Simulation summary

ScAu2 in I4/mmm, DFT-r2SCAN optimised crystal structure by DFT-r2SCAN => product of bulk resistivity and electron mean free path for current along a, with constant mean free path 15.8 ×10⁻¹⁶ Ω m², resistivity–mean free path product for transport along c, constant-λ approximation 17.2 ×10⁻¹⁶ Ω m², ρλ product (constant mean free path, from the direction-averaged conductivity) 16.2 ×10⁻¹⁶ Ω m²
YPd2Al in P63/mmc, DFT-r2SCAN optimised crystal structure by r2SCAN + SOC => product of bulk resistivity and electron mean free path for current along a, with constant mean free path 10.6 ×10⁻¹⁶ Ω m², resistivity–mean free path product for transport along c, constant-λ approximation 15.4 ×10⁻¹⁶ Ω m², ρλ product (constant mean free path, from the direction-averaged conductivity) 11.8 ×10⁻¹⁶ Ω m²